First-principles data

Within r2SCAN, IrCu2Na2O6 [C2/m] is found to have an enthalpy of formation of -1.07 eV/atom. δ′-SrSiO3 was studied in r2SCAN, where its enthalpy of formation equals -3.25 eV/atom. Experimentally, SrSiO3 (C2/c) has a formation enthalpy of -390.4 kcal/mol (298 K).